Simulation summary

We ran r2SCAN on Ba2NbS4 (I4/mmm) and found that its D_calc is 4.47 g/cm3, its energy above the convex hull of competing phases is 25 meV per atom, its cohesive energy per atom is 5.11 eV/atom and its density of states at the Fermi level is 0.29 per eV per atom. When Heusler Ni₂CuSn is calculated with r2SCAN, the D_calc is 9.61 g/cm3, the energy above the convex hull of competing phases is 42 meV per atom, the cohesive energy per atom is 4.18 eV/atom and the density of states at the Fermi level is 0.51 per eV per atom. When Ni₃Ge₂ (R3̄m) is calculated with r2SCAN, the D_calc is 8.24 g/cm3, the energy above the convex hull of competing phases is 6 meV per atom, the cohesive energy per atom is 4.59 eV/atom and the density of states at the Fermi level is 0.60 per eV per atom. When Y2Bi2O7 (P21) is calculated with r2SCAN, the D_calc is 7.34 g/cm3, the energy above the convex hull of competing phases is 76 meV per atom and the cohesive energy per atom is 5.29 eV/atom. Experimentally, Mg2P2O7 (monoclinic, P21/c) has a density of 3.058 g/cm³. When beta-dimagnesium diphosphate is calculated with r²SCAN+rVV10, the D_calc is 3.18 g/cm3, the energy above the convex hull of competing phases is -24 meV per atom and the cohesive energy per atom is 5.60 eV/atom. We ran r2SCAN on Y₄Pb₂C (I4/mmm) and found that its D_calc is 6.99 g/cm3, its energy above the convex hull of competing phases is -22 meV per atom, its cohesive energy per atom is 5.01 eV/atom and its density of states at the Fermi level is 0.07 per eV per atom. We ran r2SCAN on NiIrO₄ (P2/c) and found that its D_calc is 8.76 g/cm3, its energy above the convex hull of competing phases is 50 meV per atom, its cohesive energy per atom is 4.77 eV/atom and its density of states at the Fermi level is 0.22 per eV per atom. We ran r2SCAN on La6MoO12 (R-3) and found that its D_calc is 6.13 g/cm3, its energy above the convex hull of competing phases is 8 meV per atom and its cohesive energy per atom is 6.77 eV/atom. We ran r2SCAN on strontium zinc tungstate (Sr₂ZnWO₆) (P2₁/c) and found that its D_calc is 6.91 g/cm3, its energy above the convex hull of competing phases is -13 meV per atom and its cohesive energy per atom is 5.70 eV/atom. When Sr₈Hf₇VN₁₆ (C2/m) is calculated with PBEsol, the D_calc is 8.45 g/cm3, the energy above the convex hull of competing phases is 83 meV per atom and the density of states at the Fermi level is 0.14 per eV per atom. When Hg₄CdTeSe₄ (I4̄m2) is calculated with r²SCAN+rVV10, the D_calc is 7.52 g/cm3, the energy above the convex hull of competing phases is 23 meV per atom, the cohesive energy per atom is 2.05 eV/atom and the density of states at the Fermi level is 0.01 per eV per atom. We ran r2SCAN on YNi2 (Fd-3m) and found that its D_calc is 7.58 g/cm3, its energy above the convex hull of competing phases is 5 meV per atom, its cohesive energy per atom is 4.83 eV/atom and its density of states at the Fermi level is 0.39 per eV per atom. When HoZn16Hf7O32 (C2/m) is calculated with r²SCANh, the D_calc is 6.88 g/cm3 and the energy above the convex hull of competing phases is 99 meV per atom. We ran r²SCAN+rVV10 on AgIn₃₁Te₁₆Se₃₂ (Cm) and found that its D_calc is 5.10 g/cm3, its energy above the convex hull of competing phases is 37 meV per atom, its cohesive energy per atom is 3.19 eV/atom and its density of states at the Fermi level is 0.00 per eV per atom. We ran r²SCAN+rVV10 on Au(SeO₃)Br (P1̄) and found that its D_calc is 6.12 g/cm3, its energy above the convex hull of competing phases is -9 meV per atom and its cohesive energy per atom is 3.25 eV/atom. We ran r²SCAN+U on Sr8Cu8ClF31 (Cm) and found that its D_calc is 4.42 g/cm3. We ran r2SCAN on Ce3YAu8In4 (R-3m) and found that its D_calc is 11.91 g/cm3, its energy above the convex hull of competing phases is 1 meV per atom, its cohesive energy per atom is 4.05 eV/atom and its density of states at the Fermi level is 0.53 per eV per atom. When Ca₇Ag₁₆SnSe₁₆ (P3̄m1) is calculated with r²SCANh, the D_calc is 6.05 g/cm3 and the energy above the convex hull of competing phases is 18 meV per atom. We ran r²SCAN+rVV10 on ZnSn₇(SCN)₈F₈ (Cm) and found that its D_calc is 3.33 g/cm3, its energy above the convex hull of competing phases is 276 meV per atom and its cohesive energy per atom is 4.59 eV/atom. When ZrNiSi (Pnma) is calculated with r2SCAN, the D_calc is 6.63 g/cm3, the energy above the convex hull of competing phases is -36 meV per atom, the cohesive energy per atom is 5.94 eV/atom and the density of states at the Fermi level is 0.16 per eV per atom. When La11Au12AlBi16 (P1) is calculated with HSEsol, the D_calc is 11.25 g/cm3 and the energy above the convex hull of competing phases is 44 meV per atom. We ran r²SCAN+rVV10 on Sc₃VO₆ (R3̄) and found that its D_calc is 4.11 g/cm3, its energy above the convex hull of competing phases is 12 meV per atom and its cohesive energy per atom is 7.07 eV/atom. We ran PBEsol on Ni₄Nb₂O₉ (Pbcn) and found that its D_calc is 6.11 g/cm3 and its energy above the convex hull of competing phases is 130 meV per atom. We ran r²SCAN+rVV10 on Ta₂Fe₃Ge (P6₃/mmc) and found that its D_calc is 12.35 g/cm3, its energy above the convex hull of competing phases is -47 meV per atom, its cohesive energy per atom is 6.18 eV/atom and its density of states at the Fermi level is 0.91 per eV per atom.